We ran DFT (PBEsol) on AuIn2Pt (No. 164) and found that its product of resistivity and electron mean free path in the ab plane is 8.516 10⁻¹⁶ Ω m² and its Poisson's ratio (Hill) is 0.399.

We ran PET-OMat-S (machine-learned potential) on AlPd2Y (No. 123) (remark: without LO-TO splitting) and found that its highest optical phonon frequency at Γ is 247 cm^-1.

We ran HSE06 hybrid DFT on B2CoNi (No. 38) (at 12 GPa) and found that its atomic volume is 7 Å³/atom.

We ran MS1 on KPZn (No. 187) and found that its formation enthalpy is -0.5 eV atom⁻¹.